formula & space group & case & functional & result \\
\hline
orthorhombic LiRa$_{3}$Ti$_{5}$Ta$_{3}$O$_{21}$ & Cmc2$_{1}$ & - & r²SCAN & calculated density 7.06 g cm⁻³; E$_{compound}$ − E$_{competing}$ phases -3 meV atom⁻¹; cohesion energy 6.70 eV per atom \\
Sc2Ti2N3 & R-3m & - & r²SCAN & V/N 11.8 Å³/atom \\
rhombohedral ordered Mg$_{0.75}$Cd$_{0.25}$Rh(11$\bar{2}$6) surface & R$\bar{3}$m & - & r²SCAN & surface energy per unit area 1.76 J/m² \\
Li3MgAu2 & C2/m & - & r²SCAN & modulus of rigidity 19 GPa; E-modulus 51 GPa \\
ErFe8Al4 & I4/mmm & - & r²SCAN & E$_{form}$ -0.18 eV per atom \\
monoclinic GaAlTe$_{3}$ & Cc & temperature: 300, mass of: Al, mass: 69.7 & Boltzmann equation in the hybrid HSE06, with Al's mass set to 69.7 & relative coherence contribution to the lattice thermal conductivity at room temperature (BTE, HSE06, mass of one element modified) 1.54 %; Γ$_{4ph}$/Γ$_{total}$ of heat-carrying modes (300 K, BTE, HSE06, modified mass for one element) 12.0 %; 50% heat accumulation mean free path Λ$_{50}$ at room temperature from the Boltzmann transport equation (HSE06, mass substitution on one element) 91.4 nm; κ$_{L}$ along a at room temperature (HSE06 BTE, one element's mass changed) 3.79 W m⁻¹ K⁻¹; lattice thermal conductivity along the b axis at room temperature from the Boltzmann transport equation in HSE06 with the atomic mass of one element changed 2.99 W m⁻¹ K⁻¹; HSE06 phonon thermal conductivity in the c direction at room temperature from the Boltzmann transport equation with the mass of one atomic species changed 4.51 W m⁻¹ K⁻¹ \\
tetragonal Ta$_{3}$Te$_{2}$ & I4/mmm & - & r²SCAN & V/N 23.1 Å³/atom \\
MnFe8 & R-3 & (01-12) surface & r²SCAN & work function Φ 4.21 eV \\